crystal, space group, system, functional, formation energy [eV]
BaMnGaF7, C2/c, "neutral Ga vacancy, Ga-rich", r2SCAN, 5.42
wolframite nickel tungstate, -, "neutral O vacancy defect (Vac_O), O-rich", r2SCANh, 5.33
tetragonal Zn₅SeS₄, "I4̄, No. 82", "neutral Zn vacancy defect (Vac_Zn), Zn-rich", r2SCAN+rVV10, 4.33
tetragonal CuAlSnSe₄, "I4̄, No. 82", "neutral Se vacancy defect (Vac_Se), Se-rich", r2SCAN+rVV10, 2.15
CaMg11Pd, C2/m, "neutral Ca vacancy, Ca-rich", r2SCAN, 2.32
monoclinic CuCd₂GaSe₂S₂, "Cm, No. 8", "neutral Cd vacancy defect (Vac_Cd), Cd-rich", r2SCAN+rVV10, 1.31
GaAl3N4, Pm, "neutral Al vacancy, Al-rich", r2SCAN, 9.49
tetragonal NaGaTe₂, "I4/mcm, No. 140", "neutral Ga vacancy defect (Vac_Ga), Ga-rich", r2SCAN, 2.84
tetragonal CuCd₂GaTe₄, "I4̄2m, No. 121", "neutral Cd vacancy defect (Vac_Cd), Cd-rich", r2SCAN, 1.88
orthorhombic CsPrZnTe₃, "Cmcm, No. 63", "neutral Zn vacancy defect (Vac_Zn), Zn-rich", r2SCAN, 2.22
tetragonal Ag₃SiSe₄, "I4̄2m, No. 121", "neutral Ag vacancy defect (Vac_Ag), Ag-rich", r2SCAN+rVV10, 0.79
monoclinic Dy₂MgZrO₆, "P2₁/c, No. 14", "neutral O vacancy defect (Vac_O), O-rich", r2SCAN, 7.05
rhombohedral CrVSe₃, "R3̄, No. 148", "neutral Se vacancy defect (Va_Se), Se-rich", r2SCAN+rVV10, 2.77
Pd2Zn, Pnma, "neutral Pd vacancy, Pd-rich", r2SCAN, 1.28
orthorhombic K₂AgP, "Cmcm, No. 63", "neutral Ag vacancy defect (Vac_Ag), Ag-rich", r2SCAN, 1.58
hexagonal Hf₂InN, "P6₃/mmc, No. 194", "neutral N vacancy defect (Vac_N), N-rich", r2SCAN, 4.34
tetragonal SrPd₂Zn₂, "I4/mmm, No. 139", "neutral Zn vacancy defect (Vac_Zn), Zn-rich", r2SCAN, 1.21
orthorhombic BaS₃ (barium trisulfide), "P2₁2₁2, No. 18", "neutral S vacancy defect (Vac_S), S-rich", r2SCAN+rVV10, 0.61
stannite-type Cu₂CdSiTe₄, -, "neutral Te vacancy defect (Vac_Te), Te-rich", r2SCAN, 2.31
trigonal ErRh₃Zn₂, "P3̄m1, No. 164", "neutral Zn vacancy defect (Vac_Zn), Zn-rich", r2SCAN, 2.22
Y9In3N2, P-3m1, "neutral N vacancy, N-rich", r2SCAN, 4.46
rhombohedral NiSn(BO₃)₂, "R3̄, No. 148", "neutral O vacancy defect (Vac_O), O-rich", r2SCAN+U, 5.73
cubic Sr₂CrReO₆ (strontium chromium rhenium oxide), "Fm3̄m, No. 225", "neutral O vacancy defect (Vac_O), O-rich", r2SCAN, 5.20
titanium dioxide-II, "Pbcn, No. 60", "neutral O vacancy defect (Vac_O), O-rich", r2SCAN, 5.74